DFT results

With r²SCAN, we obtain for tetragonal AuCu₃ intermetallic (space group I4/mmm, No. 139) an electronic density of states near the Fermi level (within about 0.4 eV) of 0.285 states/eV per atom.

With GGA-PBEsol, we obtain for I_Se (6-fold site) in a sheet of Bi₂Se₂Te (site fraction 1/14) (remark: doubtful) a work function Φ of 4.05 eV.

With GGA-PBEsol, we obtain for the (110) face of orthorhombic Cs₂Rh₂NiS₄ (cesium rhodium nickel sulfide) (space group Fmmm, No. 69) (slab thickness = 7.6 Å) an E_surf of 0.84 J/m².

With HSE06, we obtain for orthorhombic MgLa₃Al intermetallic (space group Cmcm, No. 63) a calculated electronic band gap of 0.00 eV.

With HSE12s, we obtain for the (010) face of triclinic Pb₅Sn₂S₇ (lead tin sulfide) (space group P1̄, No. 2) (slab thickness = 13.0 Å) a calculated direct band gap of 1.307 eV.

Calculations on Mn_Ga in chalcopyrite GaCuTe₂ (site fraction 1/10) with r²SCANh (remark: doubtful) yield a total magnetic moment per cell of 4 μ_B.

With GGA-PBEsol, we obtain for monoclinic Ga₄Se₃Te₃ (space group Cm, No. 8) (remark: without LO-TO splitting) a top zone-centre optical mode of 272 1/cm.

Calculations on a slab model of the (101) surface of Mn₃N₂ (manganese nitride) (thickness t ≈ 11 Å) with HSE06 (remark: not the ground state) yield a calculated electronic band gap of 0.00 eV.

With HISS, we obtain for the (112̄0) face of rhombohedral ZnO (zinc oxide) (space group R3m, No. 160) (slab thickness = 9.7 Å) an ionization energy of 7.45 eV. Measurements on ZnO (P63mc) find an ionisation energy of 7.82 eV (photoemission threshold).

Calculations on the (112̄0) face of hexagonal La₂CuZnSi₂ (lanthanum copper zinc silicide) (space group P6̄m2, No. 187) (slab thickness = 4.2 Å) with r²SCAN yield an electronic density of states near the Fermi level (within about 0.2 eV) of 0.798 states/eV per atom.

Calculations on the (112̄0) face of trigonal Y₃AuZn₂ intermetallic (space group P3̄m1, No. 164) (slab thickness = 7.5 Å) with GGA-PBEsol yield a calculated electronic band gap of 0.00 eV.

Calculations on monoclinic Sc₆AlN₇ (scandium aluminum nitride) (space group C2/m, No. 12) with SevenNet-l3i5+D3(BJ) (machine-learned potential) yield a lowest q = 0 optical phonon frequency ν_opt (minus sign if imaginary) of -69.58 1/cm.

Calculations on a slab model of the (110) surface of NiCu₄ intermetallic (thickness ≈ 8 Å, indexed as {210} in the underlying cubic cell, Co substituted for the outermost Cu) with vdW-DF-cx yield a work function Φ of 4.08 eV.

Calculations on orthorhombic CoZnAg₄Ba₄O₄Se₄ (space group Cmmm, No. 65) with r²SCAN yield a density of 6.843 g/cm3, a mean NN distance of 2.539 Å, a cell parameter a of 5.959 Å, a cell parameter along the b axis of 20.30 Å, a cell length c of 5.959 Å and a Co–neighbour distance averaged over the 4 closest atoms of 2.102 Å.

With GGA-PBEsol, we obtain for neutral Pd_Ti in orthorhombic TiRhPdCu intermetallic (space group Pmmm, No. 47) (32 atoms per supercell, pure elements as reference) an E_form of 2.39 eV.

Calculations on an isolated sheet of monoclinic SbSe₂ (space group C2/m, No. 12) (1L nanosheet) with HSE06+D3 yield a mean NN distance of 2.489 Å, a thickness d from the bottommost to the topmost atom of 3.167 Å, a cell parameter a of 4.061 Å and a cell parameter along the b axis of 15.65 Å.